First-principles data

r²SCAN shifted to the HSE06 gap run on LiPr2(CN2)2F3 (C2/c) finished: principal refractive index at 589 nm (axis inclined 9° to c) = 1.75, refractive index along the b axis at 589 nm = 1.81, refractive index nearly perpendicular to (100) at a wavelength of 589 nm = 2.26
r²SCAN+rVV10 shifted to the HSE06 gap run on Rb2Pb2USe6 (C2/m) finished: refractive index at 589 nm normal to the ab plane = 2.48, n (E ∥ a, λ = 589 nm) = 3.25, refractive index along the b axis at 589 nm = 3.33
r²SCAN shifted to the HSE06 gap run on CaBi2O3(TeO3) (R3) finished: n_⊥c (λ = 589 nm) = 2.40, refractive index along the c axis at 589 nm = 2.26
r²SCAN+rVV10 shifted to the HSE06 gap run on RbLaCdTe3 (Cmcm) finished: n (E ∥ a, λ = 589 nm) = 2.86, refractive index along the b axis at 589 nm = 2.69, refractive index along the c axis at 589 nm = 2.85
r²SCAN shifted to the HSE06 gap run on YNbO2(TeO3)2 (Cmce) finished: n (E ∥ a, λ = 589 nm) = 2.26, refractive index along the b axis at 589 nm = 2.12, refractive index along the c axis at 589 nm = 2.09
r²SCAN+rVV10 shifted to the HSE06 gap run on ordered W0.5Mo0.5Te2 (Cmm2) finished: n (E ∥ a, λ = 589 nm) = 4.95, refractive index along the b axis at 589 nm = 3.85, refractive index along the c axis at 589 nm = 4.82
r²SCAN+rVV10 shifted to the HSE06 gap run on C16H30N2NiO10 (P-1) finished: n(589 nm) at 52° from the a axis = 1.56, n (λ = 589 nm, E at 43° to b) = 1.68, principal refractive index at 589 nm (axis inclined 40° to c) = 1.70
r²SCAN+rVV10 shifted to the HSE06 gap run on CsAg2I3 (Pnma) finished: n (E ∥ a, λ = 589 nm) = 2.13, refractive index along the b axis at 589 nm = 2.08, refractive index along the c axis at 589 nm = 2.15
r²SCAN+rVV10 shifted to the HSE06 gap run on hexagonal BaCl2 finished: n_⊥c (λ = 589 nm) = 1.81, refractive index along the c axis at 589 nm = 1.79 [experiment: BaCl2 (monoclinic): refractive index 1.7361 (single value), refractive index 1.7361 (anisotropic crystal)]
r²SCAN+U shifted to the HSE06 gap run on CaMn2O(PO4)2 (Pnma) finished: n (E ∥ a, λ = 589 nm) = 2.08, refractive index along the b axis at 589 nm = 2.32, refractive index along the c axis at 589 nm = 2.15
r²SCAN+U shifted to the HSE06 gap run on CoReO4 (Cmmm) finished: n (E ∥ a, λ = 589 nm) = 3.66, refractive index along the b axis at 589 nm = 2.66, refractive index along the c axis at 589 nm = 2.85
r²SCAN+U shifted to the HSE06 gap run on SrV10O15 (Cmce) finished: n (E ∥ a, λ = 589 nm) = 2.95, refractive index along the b axis at 589 nm = 2.97, refractive index along the c axis at 589 nm = 3.42